First-principles data

A neutral Ti vacancy (site 4 of 4) in Ti4CuAl5 (space group P3m1) (40-atom cell, from the pure elements) was studied in HSE06 (remark: doubtful: it includes the strain energy of another functional's geometry), where its formation energy equals 2.61 eV. Within N12, a neutral missing rhodium atom (V_Rh) in RhPdCuAl (space group F-43m, no. 216) (32 atoms per supercell, pure elements as reference) is found to have a formation energy of 1.73 eV. Neutral platinum on the tantalum site (Pt_Ta) (site 1 of 2) in TaPt (space group Pmma, no. 51) (Ta-rich case, periodic cell with 24 atoms) was studied in PBEsol, where its formation energy equals 1.83 eV. Neutral phosphorus on the cadmium site (P_Cd) in LaAgCdP2 (space group P3m1, no. 156) (30 atoms per supercell, pure elements as reference) was studied in PET-MAD-S 1.6 (machine-learned potential), where its formation energy equals 2.62 eV. Within LAK, a neutral missing aluminum atom (V_Al) (12-fold site) in PtAl3 (space group Cmcm, no. 63) (Al-rich case, periodic cell with 32 atoms) (remark: doubtful: it includes the strain energy of another functional's geometry) is found to have a formation energy of 1.41 eV. Within PBEsol, neutral gallium on the lanthanum site (Ga_La) in LaCoGa6 (space group P4/mmm, no. 123) (32 atoms per supercell, pure elements as reference) (remark: doubtful: the cell's symmetry or starting geometry may have kept it from a lower structure) is found to have a formation energy of 3.77 eV. Within vdW-DF, a neutral missing vanadium atom (Va_V) in ZrTi2VN4 (space group F222, no. 22) (32 atoms per supercell, pure elements as reference) (remark: doubtful: it includes the strain energy of another functional's geometry) is found to have a formation energy of 0.94 eV. A neutral missing sulfur atom (V_S) (site 3 of 3) in Cd3Hg3S5Te (space group Cm, no. 8) (36 atoms per supercell, pure elements as reference) was studied in LDA (remark: doubtful: it includes the strain energy of another functional's geometry), where its formation energy equals 2.28 eV. A neutral missing cobalt atom (V_Co) (4-fold site) in Co5NiSe8 (space group I-4m2, no. 119) (28 atoms per supercell, pure elements as reference) was studied in HSE06 (remark: doubtful: it includes the strain energy of another functional's geometry), where its formation energy equals -0.25 eV. Within PET-OMat-S (machine-learned potential), a neutral missing niobium atom (V_Nb) (14-fold site) in Nb8Mn (space group I4/mmm, no. 139) (Mn-rich case, periodic cell with 27 atoms) is found to have a formation energy of 3.12 eV. A neutral missing scandium atom (V_Sc) (site 2 of 2) in Sc2SeS (space group R3m, no. 160) (52 atoms per supercell, pure elements as reference) was studied in HSE06 (remark: doubtful: it includes the strain energy of another functional's geometry), where its formation energy equals 1.85 eV. Within MACE-MPA-0 (machine-learned potential), neutral interstitial oxygen (O_i) in Ga6AlAsSb6 (space group R3m, no. 160) (42 atoms per supercell, pure elements as reference) is found to have a formation energy of -3.26 eV. A neutral missing antimony atom (V_Sb) in Sc10In3Sb3 (space group P-62m, no. 189) (32 atoms per supercell, pure elements as reference) was studied in PBEsol, where its formation energy equals 4.02 eV. Within optB88-vdW, neutral vanadium on the molybdenum site (site 2 of 3) in TaVMo6 (space group P4/mmm, no. 123) (32 atoms per supercell, pure elements as reference) (remark: doubtful: it includes the strain energy of another functional's geometry) is found to have a formation energy of -0.16 eV. A neutral missing gallium atom (V_Ga) (site 2 of 4) in Ga4Se3S (space group Pmc21, no. 26) (32 atoms per supercell, pure elements as reference) was studied in r²SCAN+rVV10, where its formation energy equals 2.60 eV. Within PBEsol, neutral zinc on the cadmium site (Zn_Cd) in Cd2HgZnS4 (space group Pmm2, no. 25) (32 atoms per supercell, pure elements as reference) is found to have a formation energy of -0.30 eV. Neutral mercury on the zinc site (Hg_Zn) in Hg3ZnS2Se2 (space group Cmm2, no. 35) (32 atoms per supercell, pure elements as reference) was studied in SevenNet-l3i5 (machine-learned potential), where its formation energy equals 1.14 eV. A neutral missing silver atom (V_Ag) (site 2 of 5) in SrLaAg10 (space group Pmmm, no. 47) (24 atoms per supercell, pure elements as reference) was studied in PBEsol, where its formation energy equals 0.94 eV. Within r2SCAN, a neutral native strontium interstitial (Sr_i) in SrAg9Zn3 (space group P-1, no. 2) (26 atoms per supercell, pure elements as reference) (remark: doubtful: the cell, or its vacuum, may be too small for this result) is found to have a formation energy of 1.73 eV. Neutral manganese on the germanium site (Mn_Ge) in La2Mn2CGe2 (space group C2/m, no. 12) (28 atoms per supercell, pure elements as reference) was studied in PBEsol (remark: doubtful: the cells may be in different spin or electronic states, so their differences needn't come from the stated change), where its formation energy equals 2.18 eV. A neutral missing gold atom (V_Au) (site 4 of 4) in Au4CuInSn6 (space group R3, no. 146) (24 atoms per supercell, pure elements as reference) was studied in PBEsol, where its formation energy equals 0.76 eV. A neutral missing copper atom (V_Cu) in Hf2Cu2Ga (space group P4/mbm, no. 127) (30 atoms per supercell, pure elements as reference) was studied in PET-OMat-S (machine-learned potential), where its formation energy equals 1.00 eV. A neutral Rh vacancy in Sr2Rh3Sn (space group R-3m) (24-atom cell, from the pure elements) was studied in HSE06 (remark: doubtful: it includes the strain energy of another functional's geometry), where its formation energy equals 1.27 eV. Neutral molybdenum on the hafnium site (Mo_Hf) (8-fold site) in Hf4MoPd3 (space group P4/mmm, no. 123) (32 atoms per supercell, pure elements as reference) was studied in LDA (remark: doubtful: it includes the strain energy of another functional's geometry), where its formation energy equals 1.86 eV. Neutral silicon on the rhodium site (Si_Rh) in Ti2RhSi2 (space group P4/mbm, no. 127) (30 atoms per supercell, pure elements as reference) was studied in LDA (remark: doubtful: it includes the strain energy of another functional's geometry), where its formation energy equals 2.36 eV. Within LDA, a neutral native yttrium interstitial (Y_i) in Y2ScGaN4 (space group C2/m, no. 12) (32 atoms per supercell, pure elements as reference) (remark: doubtful: it includes the strain energy of another functional's geometry) is found to have a formation energy of 1.61 eV. Within HSE06, a neutral Ra vacancy in RaThN2 (space group P63/mmc) (32-atom cell, from the pure elements) (remark: doubtful: it includes the strain energy of another functional's geometry) is found to have a formation energy of 3.77 eV. A neutral Pd interstitial in PdAg15 (space group P-6m2) (32-atom cell, Ag-rich) was studied in PBEsol (remark: doubtful), where its formation energy equals 3.77 eV. A neutral Mg vacancy in Ca5Mg (space group P4/mmm) (24-atom cell, Ca-rich) was studied in LDA, where its formation energy equals 0.66 eV. Within TM, a neutral missing vanadium atom (Va_V) (next to 5 C and 1 N) in Ti4V2C3N3 (space group P4mm, no. 99) (48 atoms per supercell, pure elements as reference) (remark: doubtful: it includes the strain energy of another functional's geometry) is found to have a formation energy of 5.18 eV. Within MACE-MPA-0 (machine-learned potential), neutral selenium on the tin site (Se_Sn) in a sheet of TaSn2Se6 (27 atoms per supercell, pure elements as reference) is found to have a formation energy of 1.52 eV. A neutral missing bromine atom (V_Br) in ScPoBr (space group Pmmn, no. 59) (24 atoms per supercell, pure elements as reference) was studied in r²SCAN+D3(BJ), where its formation energy equals 3.68 eV.